Simulation summary

With r2SCAN meta-GGA, we obtain for In at the Co position in Co2ZrSi2 (I4/mmm) (10% In doping) a DOS within ~0.4 eV of EF of 0.553 states/eV per atom. With HSE06 hybrid DFT, we obtain for VCo2NiSi5 (P3m1) a DOS within ~0.4 eV of EF of 0.179 states/eV per atom. Calculations on WTi2VO8 (Cmmm) with DFT (PBEsol) (remark: not the ground state) yield a DOS within ~0.4 eV of EF of 0.492 states/eV per atom, a spin polarization near EF of 40.95 %, a VRH shear modulus G of 103.4 GPa, an isotropic Young's modulus in the Voigt–Reuss–Hill (VRH) scheme of 268.9 GPa, a largest on-site spin moment of 1.471 Bohr magnetons and a ν (Hill average) of 0.300. With r2SCAN meta-GGA, we obtain for CaCu2Ga3 (P6/mmm) a DOS within ~0.4 eV of EF of 0.240 states/eV per atom. With vdW-DF-C09, we obtain for La4YCu5 (P4/mmm) a DOS within ~0.4 eV of EF of 1.003 states/eV per atom. With DFT (PBEsol), we obtain for a neutral Mg vacancy defect in Mg2Au4CuSn (R-3m) (simulation box of 32 atoms) a DOS within ~0.4 eV of EF of 0.301 states/eV per atom. Calculations on Pb substituting for Sb in SnSbAs2 (R3m) (1 in 7) with rVV10 yield a DOS within ~0.4 eV of EF of 0.459 states/eV per atom. Calculations on TaNb2AlB8 (P6/mmm) with r²SCAN+SOC yield a DOS within ~0.4 eV of EF of 0.240 states/eV per atom.